Simulation summary

We ran r2SCAN+rVV10 on the reaction Ru(EtCp)2 → C14H17Ru* + H* (by C-H scission; Ru(EtCp)2 = bis(ethylcyclopentadienyl)ruthenium) on Co(0001), with a full layer of H in fcc hollows (0.84 nm² cell) (remark: this method missed its lab check on barriers; crowded by its periodic images) and found that its reaction barrier from the adsorbed state is 1.98 eV and its apparent activation energy relative to the separated reactants is 1.01 eV.
When the reaction Ru(tmm)(CO)3 → Ru(tmm)(CO)2* + CO (Ru(tmm)(CO)3 = tricarbonyl(trimethylenemethane)ruthenium) at a full inhibitor layer of butanethiol (bound by BuSH → C4H9S* + H*; 0.8 per nm²) on bare noncrystalline HfO<sub>2</sub> (1.19 nm² surface unit cell, gas-phase pressure of 10 Pa) is calculated with transition-state theory on optB88-vdW//r2SCAN+rVV10 (remark: not checked against measurements; from a constrained structure, not a true saddle; one patch of a glass that a learned potential made; with estimated vibrations), the log10 of the rate constant from the adsorbed state in s⁻¹ at 250 °C is -7.8.
We ran optB88-vdW//r2SCAN+rVV10 on the reaction MoCl5 → MoCl4* + Cl* at a full inhibitor layer of aniline (bound by aniline → C6H6N* + ½ H2; 3.7 per nm²), less one molecule per cell, on bare Cu(110) surface (supercell area of 1.08 nm²) (remark: not checked against measurements; other bonds change too; the inhibitors move aside, over an unknown barrier) and found that its apparent activation energy relative to the separated reactants is -2.99 eV, its reaction barrier from the adsorbed state is 0.30 eV, its shift of the transition-state energy by the inhibitor, inhibited less uninhibited surface, each at its best site is 0.64 eV and its ΔE<sub>r</sub> for forming the adsorbed products from the non-interacting reactants is -3.13 eV.
We ran rev-vdW-DF2//r2SCAN+rVV10 on H2 adsorbed on AlN(0001), with NH2 on three in four of the top Al atoms and NH3 on the rest, carrying the product of N-H* + Ru(EtCp)(dmpd) → N-Ru(EtCp)* + Hdmpd (supercell area of 1.00 nm²) (remark: not checked against measurements; the polar slab has an unscreened field; the precursor's own reaction is doubtful) and found that its non-dissociative adsorption energy (negative if bound) is -0.13 eV.
We ran transition-state theory on rev-vdW-DF2//r2SCAN+rVV10 on the reaction [C6H6N]* + AlCl3 → Cl* + [C6H6N]AlCl2* at a full inhibitor layer of aniline (bound by aniline → C6H6N* + ½ H2; 2.7 per nm²) on bare W(110) (1.48 nm² cell, gas at 10 Pa) (remark: not checked against measurements; the product can fall back, so it assumes a further step that takes 1 s; with estimated vibrations) and found that its log10 of the net rate per site in s⁻¹ at 150 °C, ignoring competing reactions is -3.7, its log10 of the net rate per site in s⁻¹ at 250 °C, ignoring competing reactions is -3.0 and its log10 of the net rate per site in s⁻¹ at 350 °C, ignoring competing reactions is -3.0.
We ran rev-vdW-DF2//r2SCAN+rVV10 on the reaction C2H5S* + H2 → C2H6S + H* at a full inhibitor layer of diethyl sulfide (bound by Et2S → C2H5S* + C2H5*; 2.5 per nm²) on bare Ru(0001) (1.57 nm² cell) (remark: r2SCAN+rVV10 missed its lab check on layers' densities and losses; the reference surface relaxed to a lower form) and found that its apparent activation energy relative to the separated reactants is 0.88 eV, its ΔE<sub>r</sub> for forming the adsorbed products from the non-interacting reactants is 0.78 eV, its reaction energy to the fully separated products, referenced to the separated reactants is 1.59 eV and its gaseous product desorption energy is 0.81 eV.
When the reaction O-H* + Ru(PhEt)(Et-chd) → O-Ru(PhEt)(Et-chd·H)* (Ru(PhEt)(Et-chd) = (1-ethyl-1,4-cyclohexadiene)(ethylbenzene)ruthenium) on a-Si<sub>2</sub>N<sub>2</sub>O with mixed termination (1.7 NH<sub>2</sub> + 3.4 OH + 3.4 NH per nm²) (supercell area of 1.18 nm²) is calculated with optB88-vdW//r2SCAN+rVV10 (remark: r2SCAN+rVV10 missed its lab check on barriers; a lower path may exist; its edge-sharing tetrahedra may be unusually reactive; one patch of a glass that a learned potential made; the slab has a lower form), the reaction barrier from the adsorbed state is 1.53 eV and the apparent activation energy relative to the separated reactants is 0.36 eV.
We ran transition-state theory on rev-vdW-DF2//r2SCAN+rVV10 on the reaction Si-H* + Ru(EtCp)2 → Si-Ru(EtCp)* + EtCpH (Ru(EtCp)2 = bis(ethylcyclopentadienyl)ruthenium) at a full inhibitor layer of butanethiol (bound by BuSH + NH2* → C4H9S* + NH3; 3.4 per nm²), less one molecule per cell, on Si(100)-(2×1) with one Si–NH<sub>2</sub> and one Si–H per dimer and all Si–NH<sub>2</sub> sites along the same edge of the row (1.18 nm² surface unit cell, gas-phase pressure of 10 Pa) (remark: not checked against measurements; a spectator ligand has slipped on or left its metal; an unconfirmed saddle; crowded by its periodic images; with estimated vibrations) and found that its Arrhenius E<sub>a</sub> of the reaction from the adsorbed state at 250 °C is 2.37 eV and its log10 of the rate constant from the adsorbed state in s⁻¹ at 250 °C is -11.8.
When bis(ethylcyclopentadienyl)ruthenium adsorbed on a full inhibitor layer of butanethiol (bound by BuSH → C4H9S* + ½ H2; 7.0 per nm²) on bare Rh(111) (0.99 nm² cell, gas at 10 Pa) is calculated with transition-state theory on r2SCAN+rVV10 (remark: not checked against measurements; r2SCAN+rVV10's magnetism here may be an artefact; with estimated vibrations), the log10 of the equilibrium site occupancy (fraction of sites) by the intact molecule at 250 °C, neglecting reactions is -9.3.
When the reaction MoCl5 → MoCl4* + Cl* at a full inhibitor layer of trimethoxy(phenyl)silane (bound by SiPh(OMe)3 + H* → SiC8H11O2* + CH4O; 1.8 per nm²) on a-Al<sub>2</sub>O<sub>3</sub> with a surface OH coverage of 7.2 per nm² (supercell area of 1.11 nm²) is calculated with rev-vdW-DF2//r2SCAN+rVV10 (remark: not checked against measurements; in the adsorbed product the ligand only bridges to the surface; one patch of a glass that a learned potential made; the slab has a lower form), the ΔE<sub>r</sub> for forming the adsorbed products from the non-interacting reactants is -0.84 eV.
We ran transition-state theory on r2SCAN+rVV10 on bis(ethylcyclopentadienyl)ruthenium adsorbed on a full inhibitor layer of phenol (bound by phenol + OH* → C6H5O* + H2O; 4.1 per nm²), less one molecule per cell, on a-SiO<sub>2</sub> with a surface OH coverage of 4.1 per nm² (supercell area of 1.45 nm²) (remark: not checked against measurements; one patch of a glass that a learned potential made; the slab has a lower form; with estimated vibrations) and found that its k<sub>B</sub> T² d ln k<sub>des</sub>/dT for molecular desorption at 250 °C is 0.80 eV, its base-10 logarithm of the Arrhenius A factor for non-dissociative desorption in s⁻¹ at 250 °C is 18.2, its log10[k<sub>des</sub>,mol (s⁻¹)] at 150 °C is 8.7, its log10[k<sub>des</sub>,mol (s⁻¹)] at 250 °C is 10.6 and its log10[k<sub>des</sub>,mol (s⁻¹)] at 350 °C is 11.8.
When the reaction O-H* + Ru(tmm)(CO)3 → O-Ru(CO)3(tmm·H)* (Ru(tmm)(CO)3 = tricarbonyl(trimethylenemethane)ruthenium) at a full inhibitor layer of aniline (bound by aniline + OH* → C6H6N* + H2O; 3.6 per nm²), less one molecule per cell, on native oxide of Co metal (wurtzite CoO(0001) model, 5.7 bridging OH groups per nm²) (1.40 nm² surface unit cell, gas-phase pressure of 10 Pa) is calculated with transition-state theory on rev-vdW-DF2//r2SCAN+rVV10 (remark: not checked against measurements; a higher saddle may lie on the way; an unconfirmed saddle; this method nearly closes the oxide's gap; with estimated vibrations), the log10 of the rate constant from the adsorbed state in s⁻¹ at 250 °C is 3.6.